First-principles data

Calculations on TiAu4Zn3 (space group P4/mmm) with N12 yield an atomic volume of 15.9 Å³/atom. Calculations on Au2SnSTe2 (space group P3m1) with PBEsol (remark: without LO-TO splitting) yield a highest phonon wavenumber at q = 0 (without LO–TO splitting) of 179 cm-1. With LDA, we obtain for ordered Hg0.5Mg0.5Se (space group Pmc2_1) (remark: doubtful: it includes the strain energy of another functional's geometry) a formation enthalpy of -0.68 eV/atom. With DD-PBE0, we obtain for BeCdHg3S5 (space group R3m) a calculated band gap of 0.98 eV. With PET-OMat-S+D3(BJ) (machine-learned potential), we obtain for CaMgSbI (space group R-3m) a formation enthalpy of -1.16 eV/atom. Calculations on Ti3N2 (space group R-3c) with r2SCAN+D3(BJ) yield a density of states N(E) averaged over approximately E_F ± 0.2 eV of 0.397 states/eV per atom. Calculations on Ti6IrPd (space group I4/mmm) with PET-OMat-S (machine-learned potential) yield a G_H of 54.33 GPa, a Hill-averaged Young's modulus of 144.0 GPa, an elastic stiffness c11 of 211.5 GPa, an elastic stiffness c12 of 93.67 GPa, an elastic stiffness c13 of 113.6 GPa and an elastic stiffness c33 of 175.4 GPa. Calculations on Mn5Rh (space group P-62m) with r²SCAN (remark: without LO-TO splitting) yield a highest phonon wavenumber at q = 0 (without LO–TO splitting) of 277 cm-1. With HSE06, we obtain for HfOsCoGa (space group F-43m) an isotropic aggregate V_P of 5.169 km/s, a S-wave velocity of the polycrystalline material of 2.925 km/s and a Debye temperature from elastic wave velocities of 396.9 K. With SevenNet-0 (machine-learned potential), we obtain for GdMnCo4 (space group F-43m) (remark: not the ground state) a B_0 of 117 GPa. Calculations on Hg4ZnSe2Te3 (space group Imm2) with PET-OMat-S (machine-learned potential) yield an atomic volume of 32.8 Å³/atom. Calculations on Sc2Ni2Ge (space group Immm) with MS1 yield a calculated band gap of 0.00 eV. Calculations on Pb2HfTiO6 (space group Imm2) (at 8 gigapascals) with r²SCAN yield a lowest optical-branch frequency at the BZ center (negative for an imaginary mode) of 39.86 cm-1. With LDA, we obtain for Li4Ta3NbO12 (space group Im-3m) a formation enthalpy of -2.82 eV/atom. Calculations on LaInSb2Te6 (space group Imm2) with r²SCAN yield a calculated band gap of 0.00 eV. With HISS, we obtain for BaSrAg2Sb2 (space group P-3m1) a calculated band gap of 0.65 eV.